compound, symmetry, method, remark, result
Ir2SiO7, P21, DFT-r2SCAN, -, formation energy -1.36 eV/atom
sodium nickel aluminum oxide Na10Ni7Al12O36, C2/m, DFT-r2SCAN, the magnetic order is undecided, largest atomic moment 1.63 μB; magnetisation 0.04 T; lead of parallel spins over the best other order 0.0 meV per magnetic atom